Calculated properties

DFT-r2SCAN gives a neutral Pb vacancy in LiZrRhPb (F-43m) (32-atom cell, from the pure elements) a formation energy E_f of 4.17 eV. PET-OMat-S (machine-learned potential) gives a neutral I monovacancy in rhombohedral CsICl6 (R-3m, no. 166) (supercell size: 32 atoms, reference: pure elements) (remark: doubtful: the cell's symmetry or starting geometry may have kept it from a lower structure) a formation energy E_f of 5.17 eV. DFT-HSE06 predicts that a neutral Pt monovacancy in tetragonal Ir3Pt (P4/mmm, no. 123) (iridium-rich, 48 atoms/cell) (remark: doubtful: it includes the strain energy of another functional's geometry) has a formation energy E_f of 1.76 eV. DFT-PBEsol predicts that a neutral Mo monovacancy (next to 3 Mo and 11 V) in orthorhombic V13Mo3 (Amm2, no. 38) (molybdenum-rich, 32 atoms/cell) has a formation energy E_f of 3.08 eV. optB88-vdW predicts that a neutral Se-on-Sn antisite defect (site 3 of 3) in trigonal HfSn3S3Se5 (P3m1, no. 156) (supercell size: 36 atoms, reference: pure elements) (remark: doubtful: it includes the strain energy of another functional's geometry) has a formation energy E_f of 1.55 eV. DFT-PBEsol gives a neutral Sc vacancy (site 1 of 2) in Sc3Pd12Sb (P4/mmm) (32-atom cell, from the pure elements) a formation energy E_f of 5.32 eV. SevenNet-0 (machine-learned potential) gives a neutral H interstitial in NiCu6Zn (P4/mmm) (32-atom cell, from the pure elements) a formation energy E_f of 0.21 eV. DFT (LDA) gives a neutral In-on-Sb antisite defect (site 3 of 6) in monoclinic In3Ga4AsSb6 (Cm, no. 8) (supercell size: 42 atoms, reference: pure elements) (remark: doubtful: it includes the strain energy of another functional's geometry) a formation energy E_f of 1.21 eV. DFT-r2SCAN gives a neutral Bi vacancy (site 2 of 3) in Sc3Bi2Se (C2/m) (36-atom cell, from the pure elements) a formation energy E_f of 2.76 eV. PET-OMat-S (machine-learned potential) predicts that a neutral Cu vacancy in TbCuSi (P63/mmc) (24-atom cell, from the pure elements) has a formation energy E_f of 1.24 eV. DFT-PBEsol predicts that a neutral Cu-on-Pd antisite defect (5-fold site) in tetragonal La2Pd3CuAl4 (P-4m2, no. 115) (supercell size: 30 atoms, reference: pure elements) has a formation energy E_f of 1.19 eV. DFT-PBEsol predicts that a neutral Cu monovacancy (site 4 of 4) in monoclinic Cu8In3Sn (Cm, no. 8) (supercell size: 36 atoms, reference: pure elements) has a formation energy E_f of 0.90 eV. DFT (LDA) predicts that a neutral Al vacancy (site 1 of 2) in InGa3Al2As6 (Pm) (48-atom cell, from the pure elements) (remark: doubtful: it includes the strain energy of another functional's geometry) has a formation energy E_f of 3.98 eV. DFT-r2SCAN predicts that a neutral Sr monovacancy (site 2 of 3) in tetragonal Sr3CaAg4 (P4/mmm, no. 123) (supercell size: 32 atoms, reference: pure elements) has a formation energy E_f of 1.48 eV. MACE-MPA-0 (machine-learned potential) gives a neutral Ga-on-Sb antisite defect (next to 4 Ga) in orthorhombic InGa3Sb4 (Pmm2, no. 25) (supercell size: 32 atoms, reference: pure elements) a formation energy E_f of 0.72 eV. DFT-PBEsol predicts that a neutral Mn monovacancy in monoclinic TiMnO4 (P2/c, no. 13) (supercell size: 24 atoms, reference: pure elements) (remark: not the ground state) has a formation energy E_f of 8.02 eV. PET-OMat-S (machine-learned potential) gives a neutral Fe monovacancy in monoclinic YFe4Ni8 (C2/m, no. 12) (supercell size: 26 atoms, reference: pure elements) a formation energy E_f of 1.28 eV. r2SCAN+rVV10 predicts that a neutral O vacancy (site 2 of 3) in BaO6Br2 (C2/c) (36-atom cell, from the pure elements) (remark: doubtful: it relaxed to a cell whose proportions differ from the given one's by over 8%) has a formation energy E_f of 0.98 eV. mBEEF predicts that a neutral Sb monovacancy (site 1 of 2) in orthorhombic FrRbSb3 (Fmmm, no. 69) (supercell size: 30 atoms, reference: pure elements) has a formation energy E_f of 1.44 eV. PET-OMat-S (machine-learned potential) predicts that a neutral C monovacancy (site 4 of 6) in monoclinic TiSi2C3 (Cm, no. 8) (supercell size: 48 atoms, reference: pure elements) has a formation energy E_f of 1.69 eV. DFT-r2SCAN predicts that a neutral C monovacancy in hexagonal Zr4InC2S (P-6m2, no. 187) (supercell size: 32 atoms, reference: pure elements) has a formation energy E_f of 3.55 eV. DFT-HSE06 gives a neutral Ti monovacancy in tetragonal Ti4MoAl3 (P4/mmm, no. 123) (supercell size: 32 atoms, reference: pure elements) (remark: doubtful: it includes the strain energy of another functional's geometry) a formation energy E_f of 1.83 eV. DFT-HSE06 gives the neutral Ge self-interstitial in monoclinic Sn6Ge9Si (Cm, no. 8) (supercell size: 32 atoms, reference: pure elements) (remark: doubtful: it includes the strain energy of another functional's geometry) a formation energy E_f of 2.68 eV. OFR2 gives a neutral Pd monovacancy in cubic MgRhPdGa (F-43m, no. 216) (supercell size: 32 atoms, reference: pure elements) a formation energy E_f of 1.26 eV.